Simulation summary

cleavage of adsorbed CH3CH2CH3 into adsorbed CH3CH2CH2 and one H adatom on the Si-terminated (021) face of TiSi2 in the C49 structure (lattice constants ordered a < c < b); RPBE//rev-vdW-DF2 (remark: the reactant is unbound in this method, so this means little); Ea from the adsorbed reactant: 1.76 eV
decomposition of adsorbed TaI2 to adsorbed TaI and adsorbed I on the nitrogen-terminated (10-11) face of ε-TaN; rev-vdW-DF2; breaking Ta-I bond distance at the TS: 3.39 angstrom; absolute value of the transition-state imaginary frequency, frozen slab: 34 1/cm; net Bader charge on the adsorbate in the activated complex: 0.26 e; zero-point energy correction to the forward activation energy: -0.01 eV
porous organosilicate glass (SiCOH) with a CH3:Si ratio of 2:3 (Si27C18O45H54 model), one CO molecule; PBE0-D3(BJ) on r²SCAN+rVV10 geometries (remark: not checked against measurements; the glass is a bond-switching model; in some cells what the saddle joins is unconfirmed, or a lower path may be missing, or the top is approximate, as no saddle converged, or the gas only turns or shifts at the saddle); median Ea for permeation (highest transition state on the easiest route through the glass vs. the free gas, n = 5 cells): -0.15 eV; median Ea for diffusion (highest transition state on the easiest route through the glass vs. the most stable site, n = 5 cells): 0.09 eV
diamond-cubic Ge in Fd-3m, N on Ge's site next to Si on Ge's site, at the measured lattice, charge +1, C3v symmetry, local vibrational mode: the 3rd highest of 4, shared by the defect's N and Si, 2-fold degenerate; r2SCAN; harmonic frequency ω: 311 1/cm; harmonic vibrational frequency (64-site supercell, single k-point): 320 1/cm; harmonic frequency with the defect's ²⁸Si replaced by ³⁰Si: 308 1/cm; ν̃_harm (¹⁴N → ¹⁵N at the defect's N): 307 1/cm
the gas-phase ligand exchange In(CH3)3 + Zn(C2H5)2 → In(C2H5)(CH3)2 + Zn(C2H5)(CH3); PBE0-D3(BJ) on a saddle from the learned potential OrbMol-v2 (remark: not checked against measurements; DFT didn't confirm this saddle); electronic energy change from the separated reactants to the transition structure on the singlet potential energy surface: -21.0 kJ mol⁻¹
aqueous conversion of [Cu(C3H6NO2)(H2O)] (T-shaped, singlet, ligand bound by 1 amine N and 1 carboxyl O) to [Cu(C3H6NO2)(H2O)2] (T-shaped, singlet, ligand bound by 1 amine N), balanced by liquid water; ligand, in any protonation state: β-alaninate; LC-ωPBE-D3(BJ)/SMD//B3LYP-D4 with no outer waters (remark: not checked against measurements); Gibbs energy change under standard-state conditions at 25 °C: 16.1 kJ mol⁻¹
Mo(CO)6 adsorbed on 4H-SiC(0001), with one OH on each top Si atom, coverage 1.02 per nm², intact; r²SCAN+rVV10 (remark: an idealized termination); closest nonbonded contact between adsorbate O and surface H: 2.38 angstrom
amorphous In-Zn mixed oxide with a molar In-to-Zn ratio of 5:1, In atom (bonded to 5 O; 3.26 Å from the defect) at interstitial H (charge +1; as a hydroxyl; nearest metals Zn at 2.6 Å, In at 2.7 Å, Zn at 2.8 Å, In at 2.9 Å and In at 3.2 Å); r2SCAN (remark: not checked against measurements; a learned potential made the glass; without the cell's charged background, about 0.2 eV higher per unit of positive charge; with the core hole its sign may differ); initial-state In 1s core-level shift (CLS) from the mean In binding energy in the defect-free film: 0.21 eV; initial-state contribution to the In 1s binding energy shift, referenced to the same atom with no defect present: 0.04 eV